DFT results

| formula | space group | case | method | result |
|---|---|---|---|---|
| K$_2$HOCl | P2$_1$/m | +1% axial strain in the [001] direction | HSE06+BSE | ground-state direct-exciton binding energy 1.323 eV; photon energy of the first optically allowed exciton resonance 4.167 eV; n$_{BSE}$(589 nm) 1.682 |
| Zn$_3$MgSe$_2$Te$_2$ | Amm2 | - | r²SCAN | electron effective mass m* 0.14 m_0 |